Simulation summary

When a (100)-oriented Ta2WB2 surface (P4/mbm, #127) (18.2 Å film) is calculated with PBEsol, the WF is 4.37 eV.